Computed values

Calculations on spinel CdAl2O4 (Fd-3m) with DFT-LDA yield a calculated band gap of 2.8 eV.